Simulation summary

According to r2SCAN+rVV10, ScGeSbTe4 (R3m) has a lattice parameter along the a axis of 4.173 angstrom, a lattice constant c of 41.92 angstrom, a theoretical density of 5.909 g/cm3, a nearest-neighbor distance averaged over all atoms of 2.895 angstrom, a shortest Ge–neighbor distance in the first coordination shell of 2.810 angstrom and a longest Ge bond length in the first coordination shell of 2.810 angstrom.
According to LDA, VAu (P4/nmm) (under an applied pressure of 8 GPa) has a magnetic moment per atom of 0.11 μB/atom.
At the mBEEF level, NiAu3 (P4/mmm) (-4.5% isotropic strain within the (001) plane) shows a calculated energy gap of 0.00 eV.
According to LDA, In4GaP5 (I-4) has an atomic volume of 23.8 A^3/atom.
At the r2SCAN level, Mg2LaSc3Zr2O2 (Fmmm) shows a theoretical density of 4.631 g/cm3, a nearest-neighbor distance averaged over all atoms of 2.445 angstrom, a lattice parameter along the a axis of 8.863 angstrom, a lattice constant b of 9.174 angstrom, a lattice constant c of 9.469 angstrom and an average bond length from Sc to its 2 closest atoms of 2.198 angstrom.
According to r2SCAN, InAlBP3 (Cm) (same cell size and shape as InAlBAs3) has a nearest-neighbor distance averaged over all atoms of 2.233 angstrom.
At the RPA@r2SCAN level, rock salt lanthanum nitride (Fm-3m) shows an energy relative to wurtzite of -58.50 meV atom⁻¹.
At the PBEsol level, CaAu2 (Imma) shows a formation enthalpy of -0.68 eV/atom.
According to MACE-MPA-0 (machine-learned potential), Ga3AlNSb3 (Cm) (remark: without LO-TO splitting) has a highest phonon wavenumber at q = 0 (without LO–TO splitting) of 563 cm-1.
According to PBEsol+DMFT, TiSi5C6 (P3m1) has a calculated energy gap of 1.00 eV.
At the mBEEF level, TaNbPt2Pd8 (C2/m) (+3% [100] uniaxial strain) shows an electronic density of states near the Fermi level (within about 0.4 eV) of 0.624 states/eV per atom.
According to HSE06+BSE, CaCN2 (P63/mmc) has a binding energy of the lowest Q = 0 exciton of 0.572 eV and a RI at 589 nm (incl. excitons) of 1.936.
According to HSE06, Sc3Ni2Zn (P4/mmm) (+1.2% isotropic strain within the (100) plane) has a calculated energy gap of 0.00 eV.
According to PBEsol, Ga4N3P (Pm) has a wavenumber of the lowest-lying optical phonon at the Brillouin zone centre (negative if imaginary) of 89.07 cm-1.
According to LDA, AgMg2GaSe4 (I-42m) has an atomic volume of 24.4 A^3/atom.
According to WC, Al2BP3 (P3m1) (+2% [0001] uniaxial strain) has a calculated minimum direct band gap of 1.233 eV.
At the HSE06 level, V4C2SSe (P-6m2) shows an electronic density of states near the Fermi level (within about 0.2 eV) of 0.144 states/eV per atom, a G_VRH of 80.87 GPa, a VRH Young's modulus of 214.5 GPa, a C11 of 295.5 GPa, a C12 of 207.9 GPa and a C13 of 122.7 GPa.
At the revTPSS level, Ge3Si (R3m) (remark: doubtful: it includes the strain energy of another functional's geometry) shows a formation enthalpy of 0.02 eV/atom.
According to HSE06, SrCuAgGeS3Se (P1) has a calculated energy gap of 1.42 eV.
According to RS-DDH, BaLa2SnO6 (R3) (uniaxial [0001] strain of +3%, laterally clamped) has a calculated energy gap of 5.37 eV.
When unstrained BaCu2S2 (α, Pnma) is measured, the band gap is 2.3 eV. At the HSE06 level, BaCu2S2 (I41/amd) (-2% biaxial strain in the (001) plane) shows a calculated minimum direct band gap of 2.694 eV.
At the HSE06 level, LaCo4Al (Cmmm) shows a magnetic moment per atom of 1.27 μB/atom.
According to HSE06, Nb2Cu (P4/nmm) has an atomic volume of 16.1 A^3/atom.
According to MS-B86bl, V6RhSi (Pm-3) has an atomic volume of 13.1 A^3/atom.